First-principles data

* Ce₈BiTh₃O₂₄ (P3̄m1): r²SCAN volume per atom 13.8 Å3/atom
* TaGa₂ (I4/mmm): r²SCAN volume per atom 16.1 Å3/atom
* LiPaO₃ (R3̄m): r2SCAN+rVV10 volume per atom 12.3 Å3/atom
* Cs2CdO2 (I4/mmm): r2SCAN+rVV10 volume per atom 27.4 Å3/atom
* Hg₃ZnTe₄ (I4̄2m): r2SCAN+rVV10 volume per atom 32.9 Å3/atom
* Ni2TiAl (Fm-3m): r²SCAN volume per atom 12.5 Å3/atom
* K₂HgTiTe₄ (I4̄2m): r2SCAN+rVV10 volume per atom 32.7 Å3/atom
* La₃NTe (Cmcm): r2SCAN+rVV10 volume per atom 27.9 Å3/atom
* LiAg₃Ti₂O₆ (C2/m): vdW-DF-cx volume per atom 12.1 Å3/atom
* ZrIrSb (F4̄3m): HSE volume per atom 20.9 Å3/atom
* FeAlV₂O₈ (C2/m): r2SCAN+U volume per atom 11.3 Å3/atom
* Zr₃Bi₂N₂ (R3̄m): r²SCAN volume per atom 19.4 Å3/atom
* Ga₂ZrSn₄O₁₃ (P2/m): HSE volume per atom 12.0 Å3/atom
* TiFeCo (Imma): r²SCAN volume per atom 12.9 Å3/atom
* K₃PO₄ (Pnma): r²SCAN volume per atom 16.0 Å3/atom
* Ag₁₄Sb₁₂O₃₇ (R3): DFT-LDA volume per atom 12.9 Å3/atom